Simulation summary

Crystal & System & Functional & Remark & Result \\
\hline
Ge(100)-(2×1), with one H on each dimer atom & reaction Ge-H* + BCl3 → Ge-Cl* + BHCl2 (ligand's swap with surface hydrogen), 1.28 nm² cell & transition-state theory on ωB97M-V//r2SCAN+rVV10 & not checked against measurements & log10 of the gas-surface reaction rate in s⁻¹ per free site at a reactant gas pressure of 1 Torr and 100 °C -2.9; log10 of the gas-surface reaction rate in s⁻¹ per free site at a reactant gas pressure of 1 Torr and 200 °C -2.0; log10 of the gas-surface reaction rate in s⁻¹ per free site at a reactant gas pressure of 1 Torr and 300 °C -1.3; log10 of the gas-surface reaction rate in s⁻¹ per free site at a reactant gas pressure of 1 Torr and 400 °C -0.9; log10(k/s⁻¹) from the adsorbed state at 100 °C 5.8; log10(k/s⁻¹) from the adsorbed state at 200 °C 7.2 \\
OH-terminated α-quartz SiO$_2$(0001) (geminal silanols, 9.7 OH/nm²) & etch step (*O)SiF3 + PF3(g) → *OPF2 + SiF4(g) (PF3 breaking the last Si-O back bond; once the site has reacted with 1 HF), 1.44 nm² cell & transition-state theory on rev-vdW-DF2//r2SCAN+rVV10 & r2SCAN+rVV10 missed its lab check on barriers; this method's largest rise lies between other states & log₁₀[r(1 Torr, 25 °C)/s⁻¹] for reaction from the gas phase (r per free site) -36.6; log₁₀[r(1 Torr, 250 °C)/s⁻¹] for reaction from the gas phase (r per free site) -21.2; log₁₀[r(1 Torr, 600 °C)/s⁻¹] for reaction from the gas phase (r per free site) -12.8; log10(k/s⁻¹) for barrier crossing from the adsorbed state at 25 °C -27.8; log10(k/s⁻¹) for barrier crossing from the adsorbed state at 250 °C -11.7 \\
Si(110), with one H on each top Si atom & etch step H2O2(g) → H2O (near the surface, with no covalent bond to it) + O (on the site's own Si and its neighbour Si), with the surface's Si-Si parted (the first reaction of H2O2 near the Si-Si back bond of (*Si)(*SiH)SiF2; once the site has reacted with 1 HF), 1.25 nm² cell & transition-state theory on HSE06-D3(BJ)//r2SCAN+rVV10 & r2SCAN+rVV10 missed its lab check on barriers; another bond may react more easily & log₁₀[r(1 Torr, 25 °C)/s⁻¹] for reaction from the gas phase (r per free site) -4.8; log₁₀[r(1 Torr, 250 °C)/s⁻¹] for reaction from the gas phase (r per free site) -2.0; log₁₀[r(1 Torr, 600 °C)/s⁻¹] for reaction from the gas phase (r per free site) -0.3; log10(k/s⁻¹) for barrier crossing from the adsorbed state at 25 °C 1.4; log10(k/s⁻¹) for barrier crossing from the adsorbed state at 250 °C 5.7; log10(k/s⁻¹) for barrier crossing from the adsorbed state at 600 °C 8.0 \\